Computed values

With DFT-HSE06, we obtain for monoclinic Ba2N2F (C2/c, No. 15) (remark: doubtful: it includes the strain energy of another functional's geometry) an E_f of -1.55 eV per atom.
Calculations on cubic Ni6In2N (Fm-3m, No. 225) with DFT-r2SCAN yield an a-axis length of 7.541 Å, a crystallographic density D_x of 9.230 g cm⁻³, an avg. NN distance r_NN of 2.068 Å and a mean In–neighbor distance (12 nearest neighbors) of 2.666 Å.